r2SCAN+rVV10 predicts that Ge(111), with one H on each top Ge atom, after replacing 7.2 H per nm² by Br (1.25 nm² cell) has a broken back-bond count per simulation cell of 0.
r2SCAN+rVV10 gives the Au(111) surface carrying 27.5 adsorbed oxygen atoms per nm², with no termination before adsorption (0.87 nm² cell) (remark: a rebuilt layer, which a real surface needn't reach) a broken back-bond count per simulation cell of 50.
r2SCAN+rVV10 predicts that HF/hydroxylated β-Ga<sub>2</sub>O<sub>3</sub>(010) (HF coverage 2.9 nm⁻², initial terminal OH 5.8 nm⁻², initial bridging OH 5.8 nm⁻²) (1.37 nm² cell) (remark: the starting surface has a lower form) has a broken back-bond count per simulation cell of 0.
r2SCAN+rVV10 gives the Rh(111) surface carrying 5.4 adsorbed fluorine atoms per nm², with no termination before adsorption (0.75 nm² cell) (remark: r2SCAN+rVV10's magnetism here may be an artefact) a broken back-bond count per simulation cell of 0.